First-principles data

r2SCAN+U+rVV10 predicts that CoPO3F·3H2O [P-1] has a per-atom electron population of the occupied Co(3d) states of 7.2, a Co 3d-band center vs. VBM (occupied states) of -2.24 eV, a per-atom electron population of the occupied H(1s) states of 0.4, a H 1s-band center vs. VBM (occupied states) of -7.88 eV, a per-atom electron population of the occupied P(3p) states of 1.0 and a P 3p-band center vs. VBM (occupied states) of -6.00 eV.
r²SCAN gives Sr2AgGa3 [Fmmm] a per-atom electron population of the occupied Ag(4d) states of 9.8, a centroid of the occupied Ag 4d PDOS (EF = 0) of -4.95 eV, a per-atom electron population of the occupied Ga(4s) states of 1.3, a centroid of the occupied Ga 4s PDOS (EF = 0) of -6.22 eV, a per-atom electron population of the occupied Ga(4p) states of 2.7 and a centroid of the occupied Ga 4p PDOS (EF = 0) of -1.95 eV.
r2SCAN+U predicts that KCu2SnF8 [P-1] has a per-atom electron population of the occupied Sn(5p) states of 0.6, a centroid of the occupied Sn 5p PDOS (EF = 0) of -7.60 eV, a per-atom electron population of the occupied F(2p) states of 5.7 and a centroid of the occupied F 2p PDOS (EF = 0) of -5.81 eV.
r2SCAN+rVV10 gives Fr3CuCl5 [I4/mcm] a per-atom electron population of the occupied Cu(3d) states of 9.3, a Cu 3d-band center vs. VBM (occupied states) of -2.11 eV, a per-atom electron population of the occupied Cl(3p) states of 5.7 and a Cl 3p-band center vs. VBM (occupied states) of -1.55 eV.
r²SCAN predicts that Ba2AgTaO6 [Fm-3m] has a per-atom electron population of the occupied Ag(4d) states of 9.1, an Ag 4d-band center vs. VBM (occupied states) of -4.05 eV, a per-atom electron population of the occupied Ba(5p) states of 5.9, a Ba 5p-band center vs. VBM (occupied states) of -10.80 eV, a per-atom electron population of the occupied Ta(5d) states of 2.5 and a Ta 5d-band center vs. VBM (occupied states) of -3.73 eV.
r2SCAN+rVV10 predicts that Ba6Sn2OS [Fm-3m] has a per-atom electron population of the occupied O(2p) states of 5.3, a centroid of the occupied O 2p PDOS (EF = 0) of -4.35 eV, a per-atom electron population of the occupied S(3p) states of 5.3 and a centroid of the occupied S 3p PDOS (EF = 0) of -4.02 eV.
r2SCAN+rVV10 gives C15H5NO9Ru3S [P-1] a per-atom electron population of the occupied C(2p) states of 2.4, a C 2p-band center vs. VBM (occupied states) of -5.45 eV, a per-atom electron population of the occupied O(2p) states of 4.4, an O 2p-band center vs. VBM (occupied states) of -6.57 eV, a per-atom electron population of the occupied S(3p) states of 4.5 and a S 3p-band center vs. VBM (occupied states) of -2.33 eV.
r2SCAN+rVV10 gives CsNaPdSb2 [Cmcm] a per-atom electron population of the occupied Sb(5p) states of 3.8 and a Sb 5p-band center vs. VBM (occupied states) of -2.05 eV.
r2SCAN+U+rVV10 predicts that Cu5CrCl12 [C2/m] has a per-atom electron population of the occupied Cu(3d) states of 9.5, a Cu 3d-band center vs. VBM (occupied states) of -3.88 eV, a per-atom electron population of the occupied Cr(3d) states of 4.5, a Cr 3d-band center vs. VBM (occupied states) of -3.57 eV, a per-atom electron population of the occupied Cl(3p) states of 5.5 and a Cl 3p-band center vs. VBM (occupied states) of -3.57 eV.
r2SCAN+rVV10 gives Rb2NaInBr6 [I4/m] a per-atom electron population of the occupied Rb(4p) states of 6.0, a Rb 4p-band center vs. VBM (occupied states) of -9.04 eV, a per-atom electron population of the occupied In(5s) states of 0.9, an In 5s-band center vs. VBM (occupied states) of -5.55 eV, a per-atom electron population of the occupied In(5p) states of 1.5 and a per-atom electron population of the occupied Br(4p) states of 5.6.
r2SCAN+rVV10 predicts that Sr3SnN [C2/m] has a per-atom electron population of the occupied Sn(5s) states of 1.7, a Sn 5s-band center vs. VBM (occupied states) of -6.50 eV, a per-atom electron population of the occupied Sn(5p) states of 3.9, a Sn 5p-band center vs. VBM (occupied states) of -0.99 eV, a per-atom electron population of the occupied N(2p) states of 4.8 and a N 2p-band center vs. VBM (occupied states) of -1.41 eV.
r2SCAN+rVV10 predicts that Rb4Hg3Cl10 [I4/mmm] has a per-atom electron population of the occupied Rb(4p) states of 6.0, a Rb 4p-band center vs. VBM (occupied states) of -9.69 eV, a per-atom electron population of the occupied Hg(5d) states of 10, a Hg 5d-band center vs. VBM (occupied states) of -5.90 eV, a per-atom electron population of the occupied Cl(3p) states of 5.7 and a Cl 3p-band center vs. VBM (occupied states) of -2.07 eV.
r2SCAN+U gives CoMnO4 [P-1] a per-atom electron population of the occupied Co(3d) states of 6.9, a Co 3d-band center vs. VBM (occupied states) of -3.75 eV, a per-atom electron population of the occupied Mn(3d) states of 4.8, a Mn 3d-band center vs. VBM (occupied states) of -4.32 eV, a per-atom electron population of the occupied O(2p) states of 4.9 and an O 2p-band center vs. VBM (occupied states) of -3.44 eV.
r2SCAN+rVV10 predicts that Na3PaGe2Te6 [C2/m] has a per-atom electron population of the occupied Pa(6d) states of 2.9, a per-atom electron population of the occupied Pa(5f) states of 1.7, a Pa 5f-band center vs. VBM (occupied states) of -0.98 eV, a per-atom electron population of the occupied Ge(4s) states of 1.9, a Ge 4s-band center vs. VBM (occupied states) of -6.63 eV and a per-atom electron population of the occupied Ge(4p) states of 2.0.
r2SCAN+rVV10 gives Fr2K2OI2 [I4/mmm] a per-atom electron population of the occupied K(3p) states of 6.0, a K 3p-band center vs. VBM (occupied states) of -13.92 eV, a per-atom electron population of the occupied O(2p) states of 5.4, an O 2p-band center vs. VBM (occupied states) of -0.28 eV, a per-atom electron population of the occupied I(5p) states of 5.7 and an I 5p-band center vs. VBM (occupied states) of -3.18 eV.
r2SCAN+rVV10 gives NaCdAuTe2 [Pccm] a per-atom electron population of the occupied Cd(4d) states of 10, a Cd 4d-band center vs. VBM (occupied states) of -8.11 eV, a per-atom electron population of the occupied Au(5d) states of 9.8, an Au 5d-band center vs. VBM (occupied states) of -3.13 eV, a per-atom electron population of the occupied Te(5s) states of 1.9 and a Te 5s-band center vs. VBM (occupied states) of -10.59 eV.